Computed values

r2SCAN+rVV10 run on CsCmS2 (R-3m) finished: Cs 5p PDOS per atom integrated over occupied states = 5.9, VBM-referenced center of mass of the occupied Cs 5p partial DOS = -8.12 eV, number of electrons in occupied 6d states per curium atom = 1.8, number of electrons in occupied 5f states per curium atom = 7.1, center of gravity of occupied Cm 5f states relative to the valence band edge E_v = -2.03 eV, S 3p PDOS per atom integrated over occupied states = 4.8
r2SCAN run on Ni9FeTa2 (P4/mmm) finished: Ta 5d PDOS per atom integrated over occupied states = 4.1, DOS-weighted average of E − E_F over occupied Ta 5d states = -4.17 eV, Fe 3d PDOS per atom integrated over occupied states = 6.5, DOS-weighted average of E − E_F over occupied Fe 3d states = -4.04 eV, Ni 3d PDOS per atom integrated over occupied states = 8.8, DOS-weighted average of E − E_F over occupied Ni 3d states = -2.81 eV
r2SCAN run on YbNaAsS4 (Ama2) finished: S 3p PDOS per atom integrated over occupied states = 4.6, VBM-referenced center of mass of the occupied S 3p partial DOS = -3.86 eV
r2SCAN+rVV10 run on CdPbCsCl5 (C2/c) finished: Cs 5p PDOS per atom integrated over occupied states = 6.0, VBM-referenced center of mass of the occupied Cs 5p partial DOS = -6.59 eV, Pb 6s PDOS per atom integrated over occupied states = 2.0, VBM-referenced center of mass of the occupied Pb 6s partial DOS = -5.94 eV, Pb 6p PDOS per atom integrated over occupied states = 1.2, Cd 4d PDOS per atom integrated over occupied states = 10
r2SCAN+rVV10 run on Cu3PTe4 (Pmn21) finished: Cu 3d PDOS per atom integrated over occupied states = 9.8, DOS-weighted average of E − E_F over occupied Cu 3d states = -2.89 eV, P 3p PDOS per atom integrated over occupied states = 3.3, DOS-weighted average of E − E_F over occupied P 3p states = -5.59 eV, Te 5s PDOS per atom integrated over occupied states = 1.8, DOS-weighted average of E − E_F over occupied Te 5s states = -12.00 eV
r2SCAN run on ScNi4Sb (F-43m) finished: Sb 5p PDOS per atom integrated over occupied states = 3.7, DOS-weighted average of E − E_F over occupied Sb 5p states = -4.78 eV
r2SCAN run on Ga2InIr5Y2 (P4/mbm) finished: Y 4d PDOS per atom integrated over occupied states = 2.0, DOS-weighted average of E − E_F over occupied Y 4d states = -2.89 eV, Ir 5d PDOS per atom integrated over occupied states = 8.1, DOS-weighted average of E − E_F over occupied Ir 5d states = -2.41 eV, In 5s PDOS per atom integrated over occupied states = 1.1, DOS-weighted average of E − E_F over occupied In 5s states = -6.33 eV
r2SCAN run on Cs2PaTe3O12 (R-3m) finished: Te 5s PDOS per atom integrated over occupied states = 0.8, DOS-weighted average of E − E_F over occupied Te 5s states = -11.06 eV, Te 5p PDOS per atom integrated over occupied states = 1.2, DOS-weighted average of E − E_F over occupied Te 5p states = -7.78 eV, O 2p PDOS per atom integrated over occupied states = 4.8, DOS-weighted average of E − E_F over occupied O 2p states = -4.56 eV
r2SCAN run on Rh12Y2Ge7 (P-6) finished: Ge 4p PDOS per atom integrated over occupied states = 2.7, DOS-weighted average of E − E_F over occupied Ge 4p states = -4.05 eV
r2SCAN run on Rh4Fe3Si (I4/mmm) finished: Fe 3d PDOS per atom integrated over occupied states = 6.4, DOS-weighted average of E − E_F over occupied Fe 3d states = -3.86 eV, Rh 4d PDOS per atom integrated over occupied states = 8.4, DOS-weighted average of E − E_F over occupied Rh 4d states = -3.32 eV, Si 3p PDOS per atom integrated over occupied states = 2.9, DOS-weighted average of E − E_F over occupied Si 3p states = -5.12 eV
r2SCAN run on Zn10Ag2Ca (Fmmm) finished: Ag 4d PDOS per atom integrated over occupied states = 9.9, DOS-weighted average of E − E_F over occupied Ag 4d states = -5.51 eV, Zn 3d PDOS per atom integrated over occupied states = 10, DOS-weighted average of E − E_F over occupied Zn 3d states = -7.65 eV
r2SCAN+rVV10 run on GaInSr2Se5 (Cmc21) finished: In 5s PDOS per atom integrated over occupied states = 1.0, VBM-referenced center of mass of the occupied In 5s partial DOS = -5.55 eV, In 5p PDOS per atom integrated over occupied states = 1.6, Ga 4s PDOS per atom integrated over occupied states = 1.0, VBM-referenced center of mass of the occupied Ga 4s partial DOS = -6.87 eV, Ga 4p PDOS per atom integrated over occupied states = 1.8